Simulation summary

We ran r²SCAN+rVV10 on the Bi₂SiS₄ (0001) surface (space group R3̄m, #166) and found that its surface energy γ is 0.1 J/m^2.
When the Ba₂ZnMoO₆ (210) surface (space group Fm3̄m, #225) is calculated with r2SCAN, the surface energy γ is 1.0 J/m^2.
We ran r2SCAN on the NbW₄ (201) surface (space group C2/m, #12) and found that its surface energy γ is 3.7 J/m^2.
We ran r2SCAN on the Zr₂Be₂In (101̄1) surface (space group P3̄m1, #164) (remark: perhaps lowered by a distortion) and found that its surface energy γ is 0.2 J/m^2.
We ran r²SCAN+rVV10 on the AgGa₃(NO₂)₄(NO₃)₁₆ (110) surface (space group P1, #1) (remark: perhaps lowered by a distortion) and found that its surface energy γ is 0.2 J/m^2.
We ran r2SCAN on the (131) surface of Nb2B3 (space group Cmcm) and found that its surface energy γ is 2.6 J/m^2.
We ran r2SCAN on the SnNb(PO₄)₃ (101̄4) surface (space group R3c, #161) (remark: may be polar) and found that its surface energy γ is 1.3 J/m^2.
We ran r²SCAN+rVV10 on the (001) surface of Cu2CdGeTe3S (space group Cm) and found that its surface energy γ is 0.5 J/m^2.
When the Nb₅Si₂As (110) surface (space group I4/mcm, #140) is calculated with r2SCAN, the surface energy γ is 2.3 J/m^2.
We ran r2SCAN on the YCu₂P₂ (101̄2) surface (space group P3̄m1, #164) and found that its surface energy γ is 0.9 J/m^2.
We ran r²SCAN+rVV10 on the W(N₃)₆ (21̄1̄1) surface (space group P3̄, #147) (remark: perhaps lowered by a distortion) and found that its surface energy γ is 0.1 J/m^2.
We ran r2SCAN on the (001) surface of LaTaN3 (space group P21/c) (remark: may be polar) and found that its surface energy γ is 1.4 J/m^2.